Simulation summary

NiMg2O4 [Imma], Cu_Ni defect, substitution level 1/4 by r²SCAN+rVV10 → total magnetization of the cell 1.003 Bohr magnetons, largest on-site spin moment 0.487 Bohr magnetons
PtCuSr3O6 [C2/c], Cr_Pt defect, substitution level 1/4 by r²SCAN+rVV10 (remark: not the ground state) → total magnetization of the cell 6 Bohr magnetons, largest on-site spin moment 1.763 Bohr magnetons
Co3FeSi4 [R3], Ge_Si defect (next to 6 Co, 1 Fe and 6 Si), substitution level 1/16 by HSE06 (remark: doubtful) → total magnetization of the cell 12 Bohr magnetons
Ra2YOsO6 [I4/mmm], neutral Ra vacancy, 40-atom cell by GAM (remark: not the ground state) → total magnetization of the cell 10 Bohr magnetons, largest on-site spin moment 1.656 Bohr magnetons
V3Ba2O9 [P21], Y_V defect (site 1 of 3), substitution level 1/6 by MGGAC → total magnetization of the cell 0.021 Bohr magnetons, largest on-site spin moment 0.002 Bohr magnetons
SnMg2GeN4 [Pc], Cu_Mg defect (site 1 of 2), 12.5% Cu doping by PBEsol → total magnetization of the cell 0.999 Bohr magnetons, largest on-site spin moment 0.455 Bohr magnetons
natrochalcite-type NaH3Co2Mo2O10, Cu_Co defect, substitution level 1/4 by r²SCAN+rVV10 → total magnetization of the cell 10 Bohr magnetons, largest on-site spin moment 2.633 Bohr magnetons
Cs2SbSnH [P-1], neutral Cu interstitial, 30-atom cell by PBEsol → total magnetization of the cell 1 Bohr magnetons, largest on-site spin moment 0.151 Bohr magnetons
cubic TaC, Cr_Ta defect, substitution level 1/16 by PBEsol (remark: doubtful) → total magnetization of the cell 1.372 Bohr magnetons
TlSr2SbO6 [R-3], neutral V_Sr defect, calculated in a cell of 30 atoms by PBEsol → total magnetization of the cell 1.977 Bohr magnetons, largest on-site spin moment 0.261 Bohr magnetons
beta-InSe [P63/mmc], Fe_In defect, substitution level 1/16 by TASK → total magnetization of the cell 5 Bohr magnetons, largest on-site spin moment 3.842 Bohr magnetons
wurtzite MgSe [P63mc], Ga substituting for Mg, 1 in 24 by PBEsol (remark: doubtful: the moment doesn't fit the electron count, so bands are partly filled on this k-mesh) → total magnetization of the cell 0.750 Bohr magnetons, largest on-site spin moment 0.186 Bohr magnetons
PuCl3 [P63/m], Ti substituting for Pu, 1 in 6 by PBEsol → total magnetization of the cell 26 Bohr magnetons, largest on-site spin moment 4.827 Bohr magnetons
Si2C3 [Cm], N_C defect (site 6 of 6), substitution level 1/30 by PBEsol (remark: doubtful: the cell isn't fully relaxed) → total magnetization of the cell 0.972 Bohr magnetons, largest on-site spin moment 0.249 Bohr magnetons
Ga12Mn [Im-3], Cu_Mn defect, substitution level 1/4 by PBEsol (remark: doubtful: two programs disagree under PBEsol) → total magnetization of the cell 2.122 Bohr magnetons, largest on-site spin moment 2.088 Bohr magnetons
Pb5Mg2S7 [C2/m], Sb_S defect (site 1 of 4), substitution level 1/21 by r2SCAN (remark: doubtful: the moment doesn't fit the electron count, so bands are partly filled on this k-mesh) → total magnetization of the cell 0.556 Bohr magnetons, largest on-site spin moment 0.153 Bohr magnetons
Sc2MgGeO6 [R3], Sb_Ge defect, 14.3% Sb doping by r2SCAN → total magnetization of the cell 1 Bohr magnetons, largest on-site spin moment 0.197 Bohr magnetons
Li3NbO4 [I-43m], Zn substituting for Nb, 1 in 4 by r2SCAN → total magnetization of the cell 3 Bohr magnetons, largest on-site spin moment 0.615 Bohr magnetons
ZrSn3S8 [P-3m1], P substituting for S (site 4 of 4), 1 in 24 by LDA → total magnetization of the cell 0.999 Bohr magnetons, largest on-site spin moment 0.209 Bohr magnetons
Rb5NaO2Te [P4/mmm], neutral Na vacancy, 36-atom cell by r²SCAN+D3(BJ)-ATM → total magnetization of the cell 1 Bohr magnetons, largest on-site spin moment 0.368 Bohr magnetons
In2Si2O7 [Fd-3m], Li_Si defect, substitution level 1/8 by HISS → total magnetization of the cell 3 Bohr magnetons, largest on-site spin moment 0.492 Bohr magnetons
rhombohedral GaLaO3 [R-3c], Ru_Ga defect, substitution level 1/8 by BLYP → total magnetization of the cell 1 Bohr magnetons, largest on-site spin moment 0.724 Bohr magnetons
NbNa3S2Se2 [Fmm2], neutral V_Nb defect, calculated in a cell of 32 atoms by PBEsol → total magnetization of the cell 1 Bohr magnetons, largest on-site spin moment 0.316 Bohr magnetons
Ga3Al5As4Sb4 [R3m], Si substituting for Sb (site 4 of 4), 1 in 12 by HISS (remark: doubtful) → total magnetization of the cell 0.000 Bohr magnetons, largest on-site spin moment 0.049 Bohr magnetons
Zn2SeMoO7 [P21], As_O defect (site 6 of 7), substitution level 1/28 by r²SCAN+D3(BJ) → total magnetization of the cell 1 Bohr magnetons, largest on-site spin moment 0.409 Bohr magnetons
BaZrN2 [I-42d], C substituting for N, 25% C by PBEsol+SOC → total magnetization of the cell 0.987 Bohr magnetons, largest on-site spin moment 0.303 Bohr magnetons, maximum absolute local orbital moment 0.003 Bohr magnetons
LaVO4 [P21/c], In substituting for V, 25% In by PBEsol (remark: doubtful: two programs disagree under PBEsol) → total magnetization of the cell 2 Bohr magnetons, largest on-site spin moment 0.773 Bohr magnetons
ilmenite-type ZnSiO3 [R-3], Fe substituting for Zn, 1 in 8 by PBEsol+SOC → total magnetization of the cell 3.998 Bohr magnetons, largest on-site spin moment 3.535 Bohr magnetons, maximum absolute local orbital moment 0.534 Bohr magnetons
Ga2InPAs2 [P3m1], neutral V_In defect (site 1 of 2), calculated in a cell of 36 atoms by HSE06 (remark: doubtful) → total magnetization of the cell 1 Bohr magnetons
Rb2FrBr3 [P-3m1], neutral V_Fr defect, calculated in a cell of 24 atoms by N12 → total magnetization of the cell 0.999 Bohr magnetons, largest on-site spin moment 0.092 Bohr magnetons
Hf3ZrS5Te3 [Pm], neutral S vacancy (site 3 of 5), 24-atom cell by BEEF-vdW (remark: doubtful: the moment doesn't fit the electron count, so bands are partly filled on this k-mesh) → total magnetization of the cell 1.331 Bohr magnetons, largest on-site spin moment 0.217 Bohr magnetons
PtLa2MgO6 [P21/c], Cu_Mg defect, substitution level 1/4 by r²SCAN+D3(BJ) → total magnetization of the cell 1 Bohr magnetons, largest on-site spin moment 0.638 Bohr magnetons